First-principles data

With DFT (r2SCAN), we obtain for a Zn atom (bonded to 5 O and 1 H; to 5 O without the defect; 1.71 Å from the defect) at interstitial H (charge -1; as H on metal; nearest metals Zn at 1.6 Å, Zn at 1.7 Å, Zn at 2.7 Å, Zn at 2.9 Å and Zn at 3.0 Å) in amorphous Ga-Zn oxide (Ga:Zn = 1:5) (remark: such values missed their lab check; a learned potential made the glass; usually not the lowest form at this charge; includes a lasting rearrangement of the glass) a ⁶⁷Zn C_Q of -12.4 MHz and an asymmetry parameter η of the electric field gradient tensor of 0.66.